Relaxed structures from a DFT study of these cases:
- HfCl4 adsorbed on a full inhibitor layer of 3-hexyne (bound by hexyne + H* → C6H11*; 3.1 per nm²) on TiN(111), with a full layer of O in the places of the next N, and H on one O in three
- the reaction O-H* + HfCl4 → O-HfCl3* + HCl at a full inhibitor layer of 3-hexyne (bound by hexyne + H* → C6H11*; 3.1 per nm²) on TiN(111), with a full layer of O in the places of the next N, and H on one O in three
- the reaction O-[C6H11]* + HfCl4 → O-HfCl3* + [C6H11]Cl at a full inhibitor layer of 3-hexyne (bound by hexyne + H* → C6H11*; 3.1 per nm²) on TiN(111), with a full layer of O in the places of the next N, and H on one O in three
- HfCl4 adsorbed on a full inhibitor layer of 3-hexyne (bound by hexyne + H* → C6H11*; 3.1 per nm²), less one molecule per cell, on TiN(111), with a full layer of O in the places of the next N, and H on one O in three
- the reaction O-H* + HfCl4 → O-HfCl3* + HCl at a full inhibitor layer of 3-hexyne (bound by hexyne + H* → C6H11*; 3.1 per nm²), less one molecule per cell, on TiN(111), with a full layer of O in the places of the next N, and H on one O in three
- the reaction O-[C6H11]* + HfCl4 → O-HfCl3* + [C6H11]Cl at a full inhibitor layer of 3-hexyne (bound by hexyne + H* → C6H11*; 3.1 per nm²), less one molecule per cell, on TiN(111), with a full layer of O in the places of the next N, and H on one O in three

They can include metastable forms and reference structures, such as a clean host or a free molecule. Learned potentials proposed many of the starting structures, and made any amorphous part.

A slab (C30Cl4H57HfN63O42Ti84), relaxed in r2SCAN+rVV10 with the first 84 atoms held:
281
Lattice="13.6884 0 0 -6.8442 11.8545 0 0 0 32.5" pbc="T T F"
O 4.563 0 6
O 1.629 0.565 6
O 12.385 1.129 6
O 9.452 1.694 6
O 6.518 2.258 6
O 3.585 2.823 6
O 0.652 3.387 6
O -2.281 3.952 6
O 8.474 4.516 6
O 5.541 5.081 6
O 2.607 5.645 6
O -0.326 6.21 6
O -3.259 6.774 6
O 7.496 7.339 6
O 4.563 7.903 6
O 1.63 8.467 6
O -1.304 9.032 6
O -4.237 9.597 6
O 6.518 10.161 6
O 3.585 10.726 6
O 0.652 11.29 6
Ti 9.126 0 6.95
Ti 6.192 0.565 6.95
Ti 3.259 1.129 6.95
Ti 0.326 1.694 6.95
Ti 11.081 2.258 6.95
Ti 8.148 2.823 6.95
Ti 5.215 3.387 6.95
Ti 2.281 3.952 6.95
Ti -0.652 4.516 6.95
Ti 10.103 5.081 6.95
Ti 7.17 5.645 6.95
Ti 4.237 6.21 6.95
Ti 1.304 6.774 6.95
Ti -1.63 7.339 6.95
Ti -4.563 7.903 6.95
Ti 6.192 8.467 6.95
Ti 3.259 9.032 6.95
Ti 0.326 9.597 6.95
Ti -2.607 10.161 6.95
Ti -5.541 10.726 6.95
Ti 5.215 11.29 6.95
N 0 0 8.17
N 10.755 0.565 8.17
N 7.822 1.129 8.17
N 4.889 1.694 8.17
N 1.956 2.258 8.17
N -0.978 2.823 8.17
N 9.777 3.387 8.17
N 6.844 3.952 8.17
N 3.911 4.516 8.17
N 0.978 5.081 8.17
N -1.956 5.645 8.17
N 8.8 6.21 8.17
N 5.866 6.774 8.17
N 2.933 7.339 8.17
N 0 7.903 8.17
N -2.933 8.467 8.17
N 7.822 9.032 8.17
N 4.889 9.597 8.17
N 1.956 10.161 8.17
N -0.978 10.726 8.17
N -3.911 11.29 8.17
Ti 4.563 0 9.389
Ti 1.629 0.565 9.389
Ti 12.385 1.129 9.389
Ti 9.452 1.694 9.389
Ti 6.518 2.258 9.389
Ti 3.585 2.823 9.389
Ti 0.652 3.387 9.389
Ti -2.281 3.952 9.389
Ti 8.474 4.516 9.389
Ti 5.541 5.081 9.389
Ti 2.607 5.645 9.389
Ti -0.326 6.21 9.389
Ti -3.259 6.774 9.389
Ti 7.496 7.339 9.389
Ti 4.563 7.903 9.389
Ti 1.63 8.467 9.389
Ti -1.304 9.032 9.389
Ti -4.237 9.597 9.389
Ti 6.518 10.161 9.389
Ti 3.585 10.726 9.389
Ti 0.652 11.29 9.389
N 9.126 0.002 10.61
N 6.188 0.559 10.613
N 3.261 1.127 10.62
N 0.331 1.697 10.615
N 11.084 2.259 10.611
N 8.151 2.815 10.614
N 5.224 3.38 10.611
N 2.288 3.953 10.616
N -0.651 4.517 10.611
N 10.103 5.085 10.611
N 7.173 5.644 10.617
N 4.235 6.206 10.61
N 1.304 6.775 10.614
N -1.623 7.338 10.612
N -4.56 7.901 10.614
N 6.197 8.467 10.609
N 3.261 9.032 10.617
N 0.325 9.598 10.62
N -2.608 10.158 10.617
N -5.532 10.722 10.609
N 5.218 11.294 10.612
Ti 10.754 0.557 11.821
Ti 7.805 1.119 11.84
Ti 1.959 2.254 11.829
Ti -0.97 2.835 11.848
Ti 9.775 3.403 11.836
Ti 6.859 3.95 11.822
Ti 3.935 4.497 11.845
Ti 0.976 5.069 11.834
Ti -1.96 5.645 11.815
Ti 8.809 6.198 11.848
Ti 5.868 6.78 11.837
Ti 2.946 7.341 11.828
Ti 7.818 9.033 11.84
Ti 4.902 9.599 11.817
Ti 1.959 10.167 11.843
Ti -0.987 10.722 11.829
Ti -6.816 11.852 11.838
Ti 4.893 1.689 11.868
Ti -0.002 7.901 11.855
Ti -2.924 8.456 11.855
Ti -3.899 11.291 11.854
N 12.381 1.136 13.046
N 1.641 0.567 13.079
N 9.459 1.687 13.053
N 6.524 2.268 13.072
N 3.582 2.833 13.061
N 0.674 3.376 13.071
N -2.268 3.94 13.055
N 8.47 4.511 13.069
N 5.534 5.079 13.053
N 2.607 5.654 13.059
N -0.321 6.2 13.068
N -3.258 6.767 13.075
N 7.509 7.34 13.06
N 4.566 7.911 13.069
N 1.63 8.452 13.063
N -1.29 9.032 13.064
N -4.234 9.61 13.064
N 6.503 10.152 13.056
N 3.58 10.72 13.061
N 0.651 11.285 13.075
N -2.266 11.844 13.085
Ti 3.302 1.163 14.212
Ti 8.192 2.789 14.24
Ti -0.614 4.489 14.242
Ti 10.121 5.029 14.198
Ti 7.117 5.663 14.198
Ti -1.624 7.365 14.244
Ti -2.591 10.104 14.233
Ti -5.614 10.7 14.244
Ti 5.212 11.322 14.219
Ti 6.205 0.601 14.266
Ti 0.289 1.678 14.251
Ti 11.085 2.266 14.314
Ti 5.182 3.37 14.261
Ti 2.3 3.999 14.265
Ti 4.235 6.214 14.298
Ti 1.306 6.777 14.335
Ti -4.544 7.98 14.256
Ti 6.225 8.439 14.26
Ti 3.216 9.021 14.253
Ti 0.359 9.577 14.265
Ti 2.275 11.853 14.312
O 10.744 0.583 15.222
O 7.836 1.108 15.241
O -0.974 2.804 15.238
O 3.938 4.537 15.239
O 0.991 5.084 15.245
O 5.858 6.775 15.229
O 0.012 7.87 15.232
O 1.974 10.174 15.249
O 6.836 11.839 15.209
O 4.894 1.706 15.256
O 9.791 3.387 15.25
O 8.788 6.192 15.346
O 2.939 7.327 15.252
O -2.93 8.461 15.256
O 7.827 9.03 15.26
O -3.909 11.288 15.372
O 1.98 2.267 15.528
O 6.873 4 15.514
O -1.945 5.614 15.508
O 4.892 9.637 15.501
O -0.978 10.687 15.563
H 8.779 6.049 16.307
H -3.871 11.354 16.341
H 0.638 0.609 16.931
H 6.619 1.95 16.934
C 2.099 2.087 16.928
C 6.934 4.04 16.916
C -2.032 5.601 16.915
C 4.924 9.658 16.917
H 5.325 11.761 16.878
H 3.905 3.227 16.988
H -0.306 4.359 16.993
H -3.374 7.199 16.956
H -1.192 8.484 16.962
C -1.145 10.604 16.967
H 5.023 0.718 17.114
H 9.083 2.166 17.146
H 6.722 6.129 17.095
H 4.785 7.577 17.064
H 1.293 9.072 17.121
H 11.328 2.856 17.328
H 2.024 4.871 17.329
H 2.834 11.405 17.37
C 1.34 1.169 17.534
C -2.856 6.45 17.54
C 7.029 2.709 17.589
C 3.067 2.983 17.636
C -1.141 4.633 17.633
C 6.892 5.188 17.606
C 4.876 8.514 17.6
C -0.837 9.285 17.603
C 4.963 11.009 17.57
C -1.607 11.659 17.654
C 8.435 2.294 18.009
C 0.624 9.032 17.977
C -1.836 3.366 18.134
C 2.413 4.268 18.149
C 3.613 11.447 18.131
H 0.713 8.039 18.424
H 5.689 10.978 18.385
H 10.526 0.619 18.493
H 8.391 1.344 18.539
H 3.475 2.426 18.483
H -1.092 2.675 18.54
H 6.382 2.743 18.467
H -0.707 5.164 18.487
H -1.429 9.23 18.517
H -6.023 10.569 18.599
H 8.896 3.033 18.665
H 3.143 4.865 18.693
H 0.974 9.767 18.703
H -4.297 10.85 18.733
H 1.587 4.034 18.825
H 11.12 3.598 18.912
H 8.85 7.75 18.902
C 1.352 0.793 18.979
C -3.051 6.525 19.027
H 3.307 10.811 18.965
C 6.991 5.212 19.11
C 4.921 8.429 19.094
H -3.364 8.669 19.134
C -5.267 11.141 19.141
C -1.835 11.674 19.143
H 3.215 7.077 19.194
H 4.211 0.536 19.357
H 0.381 1.048 19.421
H 10.132 5.622 19.391
H 7.394 6.181 19.416
C -3.874 7.747 19.418
H 5.706 7.719 19.376
H 2.098 1.355 19.546
H 7.713 4.47 19.455
H 4.925 5.722 19.548
H -2.082 6.545 19.543
H 5.205 9.386 19.537
H -2.211 10.704 19.481
H 5.251 3.998 19.619
H 2.832 8.739 19.596
C 3.593 7.967 19.702
H 6.557 1.2 19.826
C 5.667 4.983 19.842
H 0.215 11.368 19.813
C 6.22 0.181 20.009
H -5.296 10.838 20.19
H -4.064 7.78 20.492
H 3.705 7.735 20.764
H 5.806 5.053 20.923
H 5.961 0.101 21.067
Cl 11.903 0.579 21.222
Cl -0.292 4.071 21.306
Cl 9.625 3.594 21.585
Hf 11.7 2.711 22.069
Cl 11.884 2.575 24.355

A slab (C30H57N63O42Ti84), relaxed in r2SCAN+rVV10 with the first 84 atoms held:
276
Lattice="13.6884 0 0 -6.8442 11.8545 0 0 0 27.5" pbc="T T F"
O 4.563 0 6
O 1.629 0.565 6
O 12.385 1.129 6
O 9.452 1.694 6
O 6.518 2.258 6
O 3.585 2.823 6
O 0.652 3.387 6
O -2.281 3.952 6
O 8.474 4.516 6
O 5.541 5.081 6
O 2.607 5.645 6
O -0.326 6.21 6
O -3.259 6.774 6
O 7.496 7.339 6
O 4.563 7.903 6
O 1.63 8.467 6
O -1.304 9.032 6
O -4.237 9.597 6
O 6.518 10.161 6
O 3.585 10.726 6
O 0.652 11.29 6
Ti 9.126 0 6.95
Ti 6.192 0.565 6.95
Ti 3.259 1.129 6.95
Ti 0.326 1.694 6.95
Ti 11.081 2.258 6.95
Ti 8.148 2.823 6.95
Ti 5.215 3.387 6.95
Ti 2.281 3.952 6.95
Ti -0.652 4.516 6.95
Ti 10.103 5.081 6.95
Ti 7.17 5.645 6.95
Ti 4.237 6.21 6.95
Ti 1.304 6.774 6.95
Ti -1.63 7.339 6.95
Ti -4.563 7.903 6.95
Ti 6.192 8.467 6.95
Ti 3.259 9.032 6.95
Ti 0.326 9.597 6.95
Ti -2.607 10.161 6.95
Ti -5.541 10.726 6.95
Ti 5.215 11.29 6.95
N 0 0 8.169
N 10.755 0.565 8.169
N 7.822 1.129 8.169
N 4.889 1.694 8.169
N 1.956 2.258 8.169
N -0.978 2.823 8.169
N 9.777 3.387 8.169
N 6.844 3.952 8.169
N 3.911 4.516 8.169
N 0.978 5.081 8.169
N -1.956 5.645 8.169
N 8.8 6.21 8.169
N 5.866 6.774 8.169
N 2.933 7.339 8.169
N 0 7.903 8.169
N -2.933 8.467 8.169
N 7.822 9.032 8.169
N 4.889 9.597 8.169
N 1.956 10.161 8.169
N -0.978 10.726 8.169
N -3.911 11.29 8.169
Ti 4.563 0 9.389
Ti 1.629 0.565 9.389
Ti 12.385 1.129 9.389
Ti 9.452 1.694 9.389
Ti 6.518 2.258 9.389
Ti 3.585 2.823 9.389
Ti 0.652 3.387 9.389
Ti -2.281 3.952 9.389
Ti 8.474 4.516 9.389
Ti 5.541 5.081 9.389
Ti 2.607 5.645 9.389
Ti -0.326 6.21 9.389
Ti -3.259 6.774 9.389
Ti 7.496 7.339 9.389
Ti 4.563 7.903 9.389
Ti 1.63 8.467 9.389
Ti -1.304 9.032 9.389
Ti -4.237 9.597 9.389
Ti 6.518 10.161 9.389
Ti 3.585 10.726 9.389
Ti 0.652 11.29 9.389
N 9.127 0.002 10.607
N 6.188 0.559 10.611
N 3.261 1.126 10.617
N 0.329 1.696 10.613
N 11.082 2.26 10.61
N 8.151 2.817 10.613
N 5.226 3.38 10.609
N 2.289 3.952 10.614
N -0.654 4.518 10.61
N 10.102 5.086 10.612
N 7.174 5.645 10.618
N 4.236 6.207 10.608
N 1.304 6.776 10.611
N -1.624 7.338 10.611
N -4.562 7.9 10.615
N 6.197 8.466 10.609
N 3.262 9.033 10.613
N 0.324 9.599 10.617
N -2.609 10.157 10.617
N -5.533 10.72 10.608
N 5.219 11.293 10.611
Ti 10.755 0.558 11.818
Ti 7.808 1.12 11.83
Ti 1.958 2.253 11.827
Ti -0.971 2.835 11.843
Ti 9.775 3.406 11.839
Ti 6.859 3.951 11.825
Ti 3.937 4.497 11.837
Ti 0.976 5.069 11.827
Ti -1.963 5.647 11.814
Ti 5.871 6.78 11.84
Ti 2.944 7.343 11.824
Ti 7.816 9.032 11.844
Ti 4.901 9.597 11.818
Ti 1.96 10.166 11.835
Ti -0.989 10.722 11.828
Ti -6.817 11.851 11.835
Ti 4.893 1.688 11.863
Ti 8.808 6.196 11.853
Ti -0.004 7.902 11.851
Ti -2.927 8.455 11.856
Ti -3.902 11.29 11.852
N 12.38 1.135 13.042
N 9.46 1.689 13.049
N 2.606 5.653 13.05
N 1.641 0.566 13.078
N 6.525 2.268 13.066
N 3.583 2.832 13.056
N 0.674 3.375 13.064
N -2.271 3.941 13.056
N 8.47 4.514 13.078
N 5.537 5.079 13.053
N -0.322 6.201 13.063
N -3.259 6.766 13.079
N 7.505 7.338 13.068
N 4.566 7.914 13.069
N 1.631 8.453 13.056
N -1.292 9.033 13.063
N -4.234 9.609 13.065
N 6.502 10.152 13.058
N 3.58 10.72 13.057
N 0.65 11.285 13.068
N -2.267 11.843 13.082
Ti 3.306 1.162 14.208
Ti 0.287 1.676 14.246
Ti 8.188 2.792 14.237
Ti -0.611 4.487 14.231
Ti 10.123 5.03 14.21
Ti 7.115 5.661 14.214
Ti -1.624 7.366 14.241
Ti -2.59 10.105 14.236
Ti -5.615 10.7 14.244
Ti 5.213 11.323 14.221
Ti 6.207 0.606 14.263
Ti 11.084 2.267 14.32
Ti 5.183 3.369 14.259
Ti 2.303 4.001 14.255
Ti 4.233 6.219 14.278
Ti 1.305 6.783 14.329
Ti -4.549 7.978 14.255
Ti 6.223 8.439 14.273
Ti 3.212 9.023 14.251
Ti 0.364 9.574 14.257
Ti 2.274 11.85 14.297
O 10.744 0.583 15.21
O 7.834 1.101 15.234
O -0.972 2.808 15.233
O 3.933 4.537 15.227
O 1.002 5.087 15.23
O 5.853 6.777 15.237
O 2.936 7.324 15.244
O 0.008 7.873 15.232
O 1.968 10.172 15.248
O 6.83 11.84 15.215
O 4.896 1.702 15.251
O 9.798 3.382 15.256
O -2.934 8.46 15.252
O 7.825 9.034 15.265
O 8.784 6.194 15.376
O -3.907 11.292 15.377
O 1.97 2.266 15.518
O 6.869 3.943 15.513
O -1.92 5.605 15.506
O 4.868 9.657 15.509
O -0.949 10.715 15.539
H 8.785 6.126 16.342
H -3.923 11.403 16.341
H 0.647 0.588 16.939
C 2.115 2.065 16.908
H 8.26 2.343 16.884
C 6.883 3.982 16.929
H -0.137 4.481 16.929
C -1.922 5.621 16.915
H -1.421 8.617 16.891
C 4.784 9.683 16.923
H 3.96 3.136 16.956
H 5.501 5.518 16.968
H -3.284 7.205 16.998
C -1 10.688 16.954
H 5.252 11.772 16.955
H 5.769 0.912 17.101
H 4.726 7.604 17.054
H 1.154 8.978 17.236
H 2.692 11.544 17.203
H 2.151 4.86 17.319
H 11.567 2.873 17.432
C 1.373 1.137 17.522
C 3.115 2.928 17.606
C 7.774 2.988 17.609
C -0.953 4.707 17.608
C 6.106 4.859 17.572
C -2.712 6.481 17.565
C 4.705 8.537 17.599
C -0.979 9.328 17.579
C 4.781 11.031 17.595
C -1.075 11.831 17.644
H 9.521 4.221 17.91
C 0.404 8.821 18.01
C 3.4 11.532 18.03
C 2.525 4.238 18.132
H 7.133 2.328 18.195
C -1.515 3.397 18.169
H 0.356 7.748 18.21
H 10.327 0.694 18.422
H 3.505 2.343 18.44
H -0.684 2.743 18.441
H -0.506 5.28 18.427
H -5.511 10.46 18.405
C 8.839 3.609 18.502
H -1.639 9.353 18.452
H 5.419 10.95 18.48
H -3.853 11.03 18.626
H 3.286 4.808 18.666
H 1.7 4.04 18.821
H 2.975 10.901 18.811
C 1.483 0.705 18.949
H 0.747 9.322 18.916
H 9.43 2.821 18.972
H -4.139 8.298 19.04
C -4.874 11.108 19.014
C 5.664 0.055 19.142
H 11.566 3.566 19.058
C 5.993 5.054 19.065
C -2.778 6.609 19.058
H 8.754 6.732 19.148
C 4.618 8.468 19.096
H 5.176 5.759 19.224
H 8.423 4.229 19.296
H 6.659 7.751 19.309
H 0.493 0.765 19.418
H 5.049 0.926 19.392
H 6.88 5.574 19.441
H -1.914 7.185 19.419
H 4.077 7.556 19.367
H 7.599 1.003 19.545
H 2.141 1.352 19.533
H -2.707 5.63 19.537
C -4.066 7.303 19.486
H 4.023 9.292 19.493
H -1.716 11.04 19.533
H 4.888 3.26 19.6
H 6.464 9.452 19.687
C 5.991 8.473 19.776
H 0.747 11.122 19.774
C 6.994 0.168 19.899
H 6.595 3.171 20.023
C 5.738 3.839 19.957
H -4.874 10.721 20.036
H -4.133 7.409 20.57
H 5.911 8.232 20.839
H 6.811 0.313 20.966
H 5.51 4.175 20.971

A slab (C30H57N63O42Ti84), relaxed in r2SCAN+rVV10 with the first 84 atoms held:
276
Lattice="13.6884 0 0 -6.8442 11.8545 0 0 0 27.5" pbc="T T F"
O 4.563 0 6
O 1.629 0.565 6
O 12.385 1.129 6
O 9.452 1.694 6
O 6.518 2.258 6
O 3.585 2.823 6
O 0.652 3.387 6
O -2.281 3.952 6
O 8.474 4.516 6
O 5.541 5.081 6
O 2.607 5.645 6
O -0.326 6.21 6
O -3.259 6.774 6
O 7.496 7.339 6
O 4.563 7.903 6
O 1.63 8.467 6
O -1.304 9.032 6
O -4.237 9.597 6
O 6.518 10.161 6
O 3.585 10.726 6
O 0.652 11.29 6
Ti 9.126 0 6.95
Ti 6.192 0.565 6.95
Ti 3.259 1.129 6.95
Ti 0.326 1.694 6.95
Ti 11.081 2.258 6.95
Ti 8.148 2.823 6.95
Ti 5.215 3.387 6.95
Ti 2.281 3.952 6.95
Ti -0.652 4.516 6.95
Ti 10.103 5.081 6.95
Ti 7.17 5.645 6.95
Ti 4.237 6.21 6.95
Ti 1.304 6.774 6.95
Ti -1.63 7.339 6.95
Ti -4.563 7.903 6.95
Ti 6.192 8.467 6.95
Ti 3.259 9.032 6.95
Ti 0.326 9.597 6.95
Ti -2.607 10.161 6.95
Ti -5.541 10.726 6.95
Ti 5.215 11.29 6.95
N 0 0 8.169
N 10.755 0.565 8.169
N 7.822 1.129 8.169
N 4.889 1.694 8.169
N 1.956 2.258 8.169
N -0.978 2.823 8.169
N 9.777 3.387 8.169
N 6.844 3.952 8.169
N 3.911 4.516 8.169
N 0.978 5.081 8.169
N -1.956 5.645 8.169
N 8.8 6.21 8.169
N 5.866 6.774 8.169
N 2.933 7.339 8.169
N 0 7.903 8.169
N -2.933 8.467 8.169
N 7.822 9.032 8.169
N 4.889 9.597 8.169
N 1.956 10.161 8.169
N -0.978 10.726 8.169
N -3.911 11.29 8.169
Ti 4.563 0 9.389
Ti 1.629 0.565 9.389
Ti 12.385 1.129 9.389
Ti 9.452 1.694 9.389
Ti 6.518 2.258 9.389
Ti 3.585 2.823 9.389
Ti 0.652 3.387 9.389
Ti -2.281 3.952 9.389
Ti 8.474 4.516 9.389
Ti 5.541 5.081 9.389
Ti 2.607 5.645 9.389
Ti -0.326 6.21 9.389
Ti -3.259 6.774 9.389
Ti 7.496 7.339 9.389
Ti 4.563 7.903 9.389
Ti 1.63 8.467 9.389
Ti -1.304 9.032 9.389
Ti -4.237 9.597 9.389
Ti 6.518 10.161 9.389
Ti 3.585 10.726 9.389
Ti 0.652 11.29 9.389
N 9.127 0.002 10.608
N 6.188 0.559 10.613
N 3.261 1.127 10.618
N 0.33 1.697 10.615
N 11.083 2.259 10.611
N 8.151 2.815 10.613
N 5.224 3.38 10.61
N 2.288 3.953 10.616
N -0.652 4.517 10.611
N 10.103 5.085 10.61
N 7.173 5.644 10.617
N 4.235 6.206 10.609
N 1.304 6.775 10.613
N -1.622 7.338 10.611
N -4.56 7.901 10.613
N 6.197 8.466 10.608
N 3.261 9.032 10.616
N 0.325 9.599 10.619
N -2.609 10.158 10.616
N -5.533 10.722 10.607
N 5.218 11.294 10.612
Ti 10.755 0.557 11.821
Ti 7.805 1.118 11.838
Ti 1.959 2.255 11.83
Ti -0.971 2.835 11.847
Ti 9.775 3.404 11.835
Ti 6.859 3.949 11.822
Ti 3.934 4.497 11.843
Ti 0.975 5.068 11.833
Ti -1.961 5.646 11.814
Ti 8.808 6.198 11.846
Ti 5.868 6.78 11.836
Ti 2.945 7.341 11.826
Ti 7.818 9.032 11.838
Ti 4.902 9.599 11.817
Ti 1.96 10.167 11.841
Ti -0.988 10.721 11.829
Ti -6.817 11.852 11.836
Ti 4.893 1.689 11.866
Ti -0.002 7.902 11.854
Ti -2.924 8.456 11.854
Ti -3.901 11.292 11.852
N 12.381 1.135 13.045
N 1.641 0.568 13.079
N 9.459 1.688 13.053
N 6.524 2.267 13.071
N 3.582 2.833 13.061
N 0.673 3.376 13.071
N -2.269 3.94 13.056
N 8.469 4.511 13.069
N 5.535 5.078 13.053
N 2.607 5.652 13.058
N -0.322 6.2 13.067
N -3.258 6.767 13.073
N 7.508 7.34 13.059
N 4.565 7.911 13.069
N 1.63 8.454 13.061
N -1.29 9.033 13.063
N -4.234 9.61 13.062
N 6.504 10.152 13.055
N 3.58 10.72 13.061
N 0.651 11.285 13.074
N -2.268 11.845 13.084
Ti 3.301 1.164 14.214
Ti 8.191 2.788 14.24
Ti -0.613 4.489 14.243
Ti 10.12 5.03 14.198
Ti 7.118 5.663 14.199
Ti -1.625 7.367 14.243
Ti -2.591 10.104 14.233
Ti -5.615 10.699 14.244
Ti 5.211 11.322 14.219
Ti 6.206 0.601 14.265
Ti 0.289 1.68 14.25
Ti 11.084 2.266 14.317
Ti 5.182 3.37 14.262
Ti 2.3 3.998 14.266
Ti 4.236 6.214 14.297
Ti 1.306 6.777 14.333
Ti -4.545 7.979 14.252
Ti 6.225 8.439 14.259
Ti 3.215 9.021 14.253
Ti 0.359 9.576 14.264
Ti 2.276 11.851 14.312
O 10.743 0.582 15.224
O 7.836 1.107 15.24
O -0.975 2.806 15.239
O 9.791 3.388 15.25
O 3.938 4.536 15.24
O 0.991 5.085 15.244
O 5.858 6.775 15.229
O 0.012 7.869 15.231
O 1.974 10.174 15.249
O 6.836 11.838 15.207
O 4.894 1.705 15.256
O 8.787 6.192 15.345
O 2.939 7.325 15.251
O -2.93 8.463 15.255
O 7.827 9.03 15.259
O -3.909 11.288 15.372
O 1.975 2.266 15.53
O 6.875 4 15.516
O -1.947 5.619 15.506
O 4.891 9.636 15.499
O -0.979 10.688 15.564
H 8.782 6.05 16.306
H -3.873 11.351 16.34
H 0.609 0.626 16.923
H 6.613 1.953 16.919
C 2.09 2.082 16.93
C 6.941 4.036 16.918
C -2.033 5.617 16.913
H -3.388 7.203 16.94
C 4.923 9.65 16.915
H 5.333 11.752 16.881
H 3.913 3.191 16.991
H -0.301 4.385 16.996
H -1.186 8.485 16.958
C -1.143 10.604 16.968
H 5.025 0.719 17.119
H 6.732 6.125 17.101
H 4.76 7.571 17.051
H 1.3 9.097 17.123
H 9.101 2.214 17.155
H 2.04 4.858 17.317
H 11.377 2.862 17.372
H 2.868 11.445 17.428
C 1.317 1.172 17.53
C -2.865 6.463 17.531
C 7.028 2.701 17.584
C 3.07 2.965 17.637
C -1.13 4.667 17.639
C 6.903 5.183 17.61
C 4.863 8.503 17.592
C -0.833 9.285 17.601
C 4.987 10.996 17.577
C -1.604 11.659 17.657
C 8.427 2.262 18.005
C 0.628 9.035 17.976
C 2.436 4.263 18.14
C -1.816 3.408 18.173
C 3.656 11.44 18.18
H 8.373 1.268 18.447
H 0.723 8.033 18.402
H 5.736 10.952 18.37
H 3.466 2.406 18.489
H 6.376 2.731 18.459
H -0.691 5.218 18.479
H -1.427 9.225 18.515
H -5.972 10.535 18.526
H 10.595 0.596 18.582
H -1.07 2.747 18.62
H 8.864 2.94 18.74
H 3.181 4.862 18.662
H 0.969 9.757 18.719
H -4.257 10.871 18.666
H 1.618 4.049 18.832
H 11.129 3.649 18.933
H 8.832 7.767 18.875
C 1.337 0.764 18.967
C -3.058 6.558 19.017
H 3.347 10.776 18.989
C 7.006 5.204 19.115
C 4.917 8.407 19.084
H -3.389 8.701 19.084
C -5.234 11.116 19.084
C -1.827 11.671 19.147
H 3.215 7.053 19.184
H 4.217 0.53 19.365
H 0.358 0.978 19.415
H 10.134 5.657 19.396
H 7.407 6.174 19.419
H 5.705 7.695 19.354
C -3.89 7.781 19.388
H 2.067 1.332 19.549
H 7.731 4.463 19.456
H -2.088 6.596 19.53
H 5.205 9.36 19.532
H -2.197 10.7 19.484
H 5.273 3.985 19.634
H 4.938 5.707 19.553
H 2.831 8.711 19.6
C 3.594 7.94 19.697
H 6.559 1.204 19.831
C 5.684 4.973 19.849
H 0.227 11.376 19.809
C 6.228 0.182 20.011
H -5.248 10.779 20.123
H -4.077 7.834 20.462
H 3.711 7.7 20.756
H 5.823 5.051 20.93
H 5.973 0.095 21.069
